Simulation summary

formula & symmetry & case & functional & V/N [Å3/atom] \\
\hline
LiHTe & Pmc2_1, no. 26 & - & PET-OMAD-S+D3(BJ) (machine-learned potential) & 20.0 \\
PtRuSc2 & Fm-3m, no. 225 & - & PET-MAD-S 1.6 (machine-learned potential) & 16.7 \\
GeTiO3 & P4mm, no. 99 & at 16 GPa & PBEsol & 10.7 \\
Rh2Pd2SbAs & P4mm & -1% uniaxial strain along [110] & PBEsol & 16.1 \\
BiIn3Au2Co10 & Pmmm, no. 47 & - & r²SCAN & 14.8 \\
K4Cd4As2BiSb & I4mm, no. 107 & - & r²SCAN+SOC & 30.3 \\
Co3Ru7 & P-6m2, no. 187 & - & PBEsol & 12.5 \\
PdZr3Hf3Sb2 & P-62m, no. 189 & +1.5% biaxial strain in the (0001) plane & PET-OMAD-S (machine-learned potential) & 21.2 \\